According to r2SCAN on rescaled PBEsol geometries, a free-standing 1.84 nm thick (110) film of Co (Fm-3m) (15 atomic layers) (remark: a lower magnetic state may have been missed) has a Fermi-level DOS per atom of 0.706 states/(eV atom).
According to PBEsol on rescaled r2SCAN geometries, a free-standing 0.45 nm diameter [100] nanowire of Ta2Si (I4/mcm) (6 atoms per repeat, as Ta4Si2) has a Fermi-level DOS per atom of 1.03 states/(eV atom).
According to r2SCAN meta-GGA, an unsupported 1.18-nm-thick nanosheet with (100) faces, made of cubic Mo3Al intermetallic (Pm-3n) (9-layer slab, Al/Mo-terminated on both sides) has a Fermi-level DOS per atom of 0.699 states/(eV atom).
According to r2SCAN on PBEsol geometries, randomly placed Ru atoms on Ir sites in Ir (Fm-3m) (25.0 per 100 lattice sites) has a Fermi-level DOS per atom of 0.85 states/(eV atom).